Simulation summary

α-cristobalite SiO2(101) with 4.9 single silanols per nm², band of the torsion of OH bonded to Mo (one mode per cell) at the reacting site before the step O-MoCl3(OH)* + H2O → O-MoCl2(OH)2* + HCl (earlier: MoCl5 binds at O-H and loses Cl as HCl, then H2O replaces the grafted group's Cl with OH, releasing HCl), 1.6 nm² cell
functional: rev-vdW-DF2
remark: not checked against measurements; less sure, as it couples to atoms that were held
IIR per cell (E ⊥ surface): 53 km/mol